First-principles data

* rhombohedral MgZn6S7 [R3m]: DFT (PBEsol) enthalpy of formation -0.89 eV per atom
* cubic ScCu4Sn [F-43m]: DFT (r2SCAN) enthalpy of formation -0.21 eV per atom
* orthorhombic TiCu3Al [Cmcm]: hybrid DFT (HSE06) enthalpy of formation -0.22 eV per atom
* nickeline (nickel monoarsenide) [P6_3/mmc]: DFT (PBEsol) enthalpy of formation -0.33 eV per atom; vs measured: formation enthalpy -72 kJ/mol, or -0.373 eV/atom (hexagonal, 298 K)
* ZnMoO4 [C2/c]: r2SCAN+rVV10 enthalpy of formation -1.98 eV per atom; vs measured: ZnMoO4 (P-1): formation enthalpy -1139.7 kJ/mol
* monoclinic CrIrZn4 [C2/m]: hybrid DFT (HSE06) (remark: not the ground state) enthalpy of formation -0.16 eV per atom
* tetragonal La2Pt4InCd3 [P-4m2]: DFT (r2SCAN) enthalpy of formation -0.68 eV per atom
* rhombohedral CaHfO3 (calcium hafnium oxide) [R-3]: DFT (PBEsol) enthalpy of formation -3.49 eV per atom; vs measured: CaHfO3 (Pnma): formation enthalpy -433 kcal/mol (298 K)
* trigonal Mg3Zn3Se5Te [P3m1]: hybrid DFT (HSE06) (remark: doubtful: it includes the strain energy of another functional's geometry) enthalpy of formation -1.08 eV per atom
* VNi2Si3 [R3m]: PET-OMat-S (machine-learned potential) enthalpy of formation -0.34 eV per atom
* tetragonal AgSbF4 [P4/mmm]: hybrid DFT (HSE06) enthalpy of formation -1.87 eV per atom
* monoclinic C13H9BrN2O2S [P2_1/c]: rVV10 enthalpy of formation -0.14 eV per atom
* tetragonal YCr4C4 [I4/m]: vdW-DF2 (remark: doubtful: it includes the strain energy of another functional's geometry) enthalpy of formation -0.22 eV per atom
* tetragonal ScNiNSe [P4/mmm]: r2SCAN-L (remark: doubtful: it includes the strain energy of another functional's geometry) enthalpy of formation -0.71 eV per atom
* CoAu3In2 [Cm]: DFT (LDA) (remark: doubtful: it includes the strain energy of another functional's geometry) enthalpy of formation 0.00 eV per atom
* PbPdPt2O6 [Cmmm]: MACE-MPA-0 (machine-learned potential) enthalpy of formation -0.80 eV per atom